Formula; Symmetry; Theory; Remark; Result
ordered Cs0.25Rb0.25K0.5I; P2/m, No. 10; BEEF-vdW; -; K_0 10 GPa
FeCo4Ge3; P4/mmm, No. 123; DFT-PBEsol; without LO-TO splitting; highest Γ-point phonon frequency 249 cm^-1